Computed values

According to DFT (r2SCAN), a (201)-oriented Co2ScO5B surface (Pbam) (remark: may be polar) has a surface energy of 1.06 J/m2.

At the hybrid DFT (HSE06) level, Li3La3W2O12 (Ia-3d) shows a calculated band gap of 4.73 eV.

According to DFT (r2SCAN), CsSr2LaRu8As8 (P4/mmm) has a volume of 20.9 Å³/atom.

At the DFT (r2SCAN) level, rock salt zirconium monoxide shows an energy of formation of -2.45 eV/atom.

At the r²SCAN+rVV10 level, VRb2Se3 (Fmmm) shows a volume of 36.7 Å³/atom.

At the DFT (r2SCAN) level, Al14Co16SiB (Amm2) shows a volume of 11.1 Å³/atom.

At the hybrid DFT (HSE06) level, norbergite-type Al3BO6 shows a calculated least direct gap of 7.79 eV.

At the DFT (r2SCAN) level, Sc2TeS2 (R-3m) shows a density of 3.68 g/cm³, an energy above competing phases of 105 meV/atom and a cohesive energy of 5.09 eV/atom.

In the lab, MgF2 (P42/mnm) shows a formation enthalpy of -1124.2 kJ/mol, or -3.8839 eV/atom (298 K). At the DFT (r2SCAN) level, MgF2 (P-31m) shows an energy of formation of -3.79 eV/atom.

At the r²SCAN+U level, YSbO3 (R-3) shows an energy of formation of -2.66 eV/atom.

According to DFT (r2SCAN), In7Au2Rh2Na (Cmm2) has a bulk modulus of 74 GPa.

According to r²SCAN+rVV10, Ge11MoTe8Se4 (P3m1) has an energy of formation of -0.03 eV/atom.